Calculated properties

## MnAg8 in I4/mmm, tetragonal
r2SCAN meta-GGA results
remark: doubtful: it includes the strain energy of another functional's geometry
enthalpy of formation: 0.03 eV/atom

## Sc6InS4 in P21/m, monoclinic, neutral scandium-site vacancy (6-fold site), cell size N_atoms = 44
BEEF-vdW results
D(E) averaged from about 0.4 eV below to about 0.4 eV above EF: 0.575 states/eV per atom